First-principles data

Crystal	Space group	System	Theory	Remark	Result
Li8PtO6	R-3, No. 148	at p = 2.5 GPa	HSE06@PBE	-	calculated band gap 4.04 eV
Fe2Ru2Ni	I4mm, No. 107	-	PET-OMat-S (machine-learned potential)	-	formation energy 0.13 eV per atom
MoFeSn	P63/mmc	-	WC	-	magnetic moment 0.00 μB per atom
ordered W0.25Mo0.75S2	P-6m2, No. 187	uniaxial strain ε = +0.75% along [11-20]	GFN1-xTB (tight binding)	doubtful: it relaxed to a cell whose proportions differ from the given one's by over 8%	hole mass (harmonic mean over directions) 0.853 m_e; energy relative to the unstrained cell 0.452 meV/atom; uniaxial stress, positive in tension 1.098 GPa
Mn5FeSn2	Amm2, No. 38	under uniaxial strain of +2% in the [010] direction, other dimensions fixed	GGA-PBEsol	-	mean distance to the nearest neighbour 2.489 Å; shortest distance from Sn to its first shell of neighbours 2.699 Å; longest distance from Sn to its first shell of neighbours 2.742 Å
In3AlB2N6	Cm, No. 8	-	PET-MAD-S 1.6 (machine-learned potential)	-	lowest optical phonon at the zone centre (negative if imaginary) -354.6 cm⁻¹
WReS3Se	-	2D slab	GGA-PBE	doubtful	work function 4.42 eV
MgZnSn4O10	Amm2, No. 38	-	MACE-MPA-0 (machine-learned potential)	-	formation energy -1.88 eV per atom